Calculated properties

compound  case  functional  remark  shortest non-bonded adsorbate O to surface Ti distance [Å]
Mo(CO)6 adsorbed on TiN(111), with a full layer of O in the places of the next N  coverage 1.08 per nm², intact  r2SCAN+rVV10  an idealized termination  3.49